Computed values

With PET-OMat-S (machine-learned potential), we obtain for Au2Zn2In (P4/mbm, #127) (remark: without LO-TO splitting) a highest optical phonon frequency at Γ of 164 cm^-1.
Calculations on P substituting for S (next to 3 Sn) in Sn2Mo2S5Se3 (Cm) (1 in 15) with PET-OMat-S+D3(BJ) (machine-learned potential) yield a substitution energy E_sub of 1.11 eV.
With LDA, we obtain for a (11-20)-oriented BaNiGe2 surface (R-3m, #166) (8.1 Å thick film) a computed VBM–CBM gap of 0.00 eV.
With GGA-PBEsol, we obtain for substitutional arsenic on the tin site (AsSn) in Sn2Ge3Si3 (Amm2, #38) (1-in-8 replacement) a substitution energy E_sub of 0.25 eV.
Calculations on substitutional zinc on the aluminum site (ZnAl) (site 1 of 2) in Al4Hf2ZrC6 (R-3m, #166) (1-in-16 replacement) with GGA-PBEsol yield a substitution energy E_sub of 2.06 eV.
Calculations on substitutional aluminum on the tin site (AlSn) in Sn2Si3C2Ge3 (C2, #5) (1-in-6 replacement) with GGA-PBEsol yield a density of states N(E) averaged over approximately EF ± 0.4 eV of 0.228 states/eV per atom.
With r²SCAN, we obtain for substitutional nitrogen on the carbon site (NC) in ScZrSnC (P-6m2, #187) (1-in-8 replacement) a cell length a of 3.362 Å, a c-axis length of 14.70 Å, a mean dopant–neighbour distance over the 6 closest atoms of 2.284 Å and a change in cell volume per atom of -0.805 %.
Calculations on a neutral vacant vanadium site (Va_V) in BaV2F6 (P-31m, #162) (27 atoms/cell) with r2SCAN+D3(BJ)-ATM (remark: not the ground state) yield a total magnetization of the cell of 13 Bohr magnetons and a largest local spin magnetic moment μ_spin of 2.321 Bohr magnetons.
With HSE06, we obtain for a (101)-oriented La2NiAl4Ge2 surface (I4/mmm, #139) (16.6 Å thick film) a computed VBM–CBM gap of 0.00 eV.
With r²SCAN, we obtain for ZnMoF6 (C2/m) (remark: doubtful) a hole effective mass mh* harmonically averaged over directions of 6.344 m_0.
With evGW@r2SCAN, we obtain for substitutional phosphorus on the oxygen site (PO) (site 1 of 4) in La2TaNbO8 (P2, #3) (P doping level: 12.5%) a computed largest energy gap near the Fermi level of 2.036 eV and a computed electronic gap between occupied and empty levels of 2.036 eV.
Calculations on TaNi2Ga (Fm-3m, #225) with HSE06 yield a computed VBM–CBM gap of 0.00 eV.